Q: What does r2SCAN meta-GGA give for the Σ11 (113)[1-10] symmetric tilt grain boundary in fluorite NiSi2 (tensile loading along the GB normal, 0 K, lateral cell constrained, 42 sites, minimum in-plane width 3.8 Å, GBs 12 Å apart, E$_{cut}$ = 450 eV, strain referred to the clean bicrystal length)?
A: The distance between the Si-Si neighbours that the load stretches most (at 0% strain) is 2.65 Å, the radius of the largest void, to the nearest nucleus (at 0% strain) is 2.3 Å, the radius of the largest void, to the nearest nucleus (at 21% strain) is 2.7 Å and the largest lateral slip between neighbouring atoms (at 21% strain) is 2.2 Å.

Q: What does r2SCAN meta-GGA give for ZrSi$_{2}$ in Cmcm (C49 (axes c < a < b), relaxed uniaxial tension in the [001] direction) (remark: past the first instability in r2SCAN)?
A: The distance between the Si-Si neighbours that the load stretches most (at 10% tensile strain) is 2.487 Å, the distance between the Si-Si neighbours that the load stretches most (at 12.5% tensile strain) is 2.511 Å, the distance between the Si-Si neighbours that the load stretches most (at 15% tensile strain) is 2.534 Å, the distance between the Si-Si neighbours that the load stretches most (at 17.5% tensile strain) is 2.562 Å, the distance between the Si-Si neighbours that the load stretches most (at 20% tensile strain) is 2.599 Å and the distance between the Si-Si neighbours that the load stretches most (at 22.5% tensile strain) is 2.638 Å.